Simulation summary

methylated amorphous SiO2 (a model of SiOCH), with 2.8 Si-CH3 and 1.4 OH per nm², reaction O-H* + AlCl3 → O-AlCl2* + HCl at a full inhibitor layer of (dimethylamino)trimethylsilane (bound by SiMe3(NMe2) + H* → SiC3H9* + C2H7N; 0.7 per nm²), 1.45 nm² cell, gas at 10 Pa
functional: transition-state theory on HSE06-D3(BJ)//r²SCAN+rVV10
remark: not checked against measurements; from a constrained structure, not a true saddle; one patch of a glass that a learned potential made; the slab may have a lower form; with estimated vibrations
log10 k_fwd (k_fwd in s⁻¹, adsorbed reactant) at 250 °C: -3.8